{"compound": "amorphous InGaZnO4 (cooled at 270 K/ps)", "system": "Ga atom (with a share of the trapped electrons; neighbours O at 1.86, 1.91 and 2.17 Å; nearest metal Ga at 2.53 Å; 2.53 Å from the defect) at interstitial H (charge -1; as a hydroxyl; nearest metals Zn at 2.4 Å, Zn at 2.5 Å, Ga at 2.5 Å, Zn at 2.9 Å and Zn at 3.1 Å)", "method": "r2SCAN meta-GGA", "remark": "such values missed their lab check; a learned potential made the glass; metals trap two of the electrons, and in HSE06 such forms are almost never as stable as charge +1", "quadrupole coupling C_Q of ⁷¹Ga [MHz]": 36.7, "field-gradient asymmetry η": 0.80}